[SOGGA] cadmium monoxide (No. 225), (001) facet, film 11.8 angstroms in thickness: electronic density of states near the Fermi level (within about 0.2 eV) = 0.184 states/eV per atom
[HSE06] La₃Au₂Si₄ (No. 12), (001) facet, film 8.3 angstroms in thickness: electronic density of states near the Fermi level (within about 0.2 eV) = 0.409 states/eV per atom
[HISS] ScZr₂Zn₅ (No. 139), (100) facet, film 4.4 angstroms in thickness: electronic density of states near the Fermi level (within about 0.2 eV) = 0.716 states/eV per atom
[vdW-DF] Ba₄Zn₂In (No. 166), (101̄1) facet, film 14.6 angstroms in thickness: electronic density of states near the Fermi level (within about 0.2 eV) = 0.768 states/eV per atom
[HISS+SOC] Pd2ZnIn2, (100) film, about 10 Å thick (on the ordered crystal's own axes), with Sn for the outermost In: electronic density of states near the Fermi level (within about 0.2 eV) = 0.247 states/eV per atom
[r2SCAN] MgMnAu₂, (110)-oriented film, t ≈ 9 Å, outermost Mg atoms replaced with Cd: electronic density of states near the Fermi level (within about 0.2 eV) = 0.405 states/eV per atom, highest spin moment of any atom = 4.423 Bohr magnetons
[BLYP] LuAu₄ (No. 87): electronic density of states near the Fermi level (within about 0.2 eV) = 0.286 states/eV per atom
[LDA] YSc₄ (No. 139), (110) facet, film 4.7 angstroms in thickness: electronic density of states near the Fermi level (within about 0.2 eV) = 3.127 states/eV per atom
[LDA] VIr₃In₂ (No. 123), (110) facet, film 8.2 angstroms in thickness: electronic density of states near the Fermi level (within about 0.2 eV) = 0.747 states/eV per atom
[LDA] MoRu₃Si₂ (No. 123): electronic density of states near the Fermi level (within about 0.2 eV) = 0.433 states/eV per atom
[HSE03] Ti₂Sn₃SSe₉ (No. 8), two-dimensional structure, 2L: electronic density of states near the Fermi level (within about 0.2 eV) = 0.190 states/eV per atom
[HSE06] Nb₃Pd (No. 65), (010) facet, film 6.6 angstroms in thickness: electronic density of states near the Fermi level (within about 0.2 eV) = 0.714 states/eV per atom
[HSE12] LaSnSe (No. 129), (100) facet, film 12.5 angstroms in thickness: electronic density of states near the Fermi level (within about 0.2 eV) = 0.343 states/eV per atom
[r2SCAN+SOC] Ta₅Mo₂ (No. 12), (001) facet, film 14.3 angstroms in thickness: electronic density of states near the Fermi level (within about 0.2 eV) = 0.814 states/eV per atom
[LDA] Sc₄BBi₂ (No. 139), (001) facet, film 15.0 angstroms in thickness: electronic density of states near the Fermi level (within about 0.2 eV) = 0.756 states/eV per atom
[PBEsol] AuCu3-type Pu₃Ga, (311) facet, film 6.7 angstroms in thickness (remark: not the ground state): electronic density of states near the Fermi level (within about 0.2 eV) = 4.160 states/eV per atom, spin polarization near the Fermi level = 78.62 %, highest spin moment of any atom = 5.304 Bohr magnetons
[MS-PBEl] LaAu₂ (No. 74): electronic density of states near the Fermi level (within about 0.2 eV) = 0.729 states/eV per atom
[LDA] Mg₂Pd₃Zn (No. 123), (101) facet, film 11.4 angstroms in thickness (remark: doubtful): electronic density of states near the Fermi level (within about 0.2 eV) = 0.340 states/eV per atom
[vdW-DF-cx] MgZrPdZn (No. 216), (110) facet, film 18.3 angstroms in thickness: electronic density of states near the Fermi level (within about 0.2 eV) = 0.565 states/eV per atom
[HSEsol] Sc5BiSe4 (Immm): electronic density of states near the Fermi level (within about 0.2 eV) = 0.462 states/eV per atom
[LDA] CrRu₂Zn (No. 123), (110) facet, film 8.1 angstroms in thickness: electronic density of states near the Fermi level (within about 0.2 eV) = 0.973 states/eV per atom
[PBEsol] Ti₄C₂SbP (No. 187), (112̄0) facet, film 7.9 angstroms in thickness: electronic density of states near the Fermi level (within about 0.2 eV) = 0.445 states/eV per atom
[BEEF-vdW] Pt3Au2Cu4 (C2/m), (100) surface, 16.0 Å film: electronic density of states near the Fermi level (within about 0.2 eV) = 0.470 states/eV per atom
[PBEsol] Rh2Pd (I4/mmm), (100) surface, 8.1 Å film: electronic density of states near the Fermi level (within about 0.2 eV) = 1.872 states/eV per atom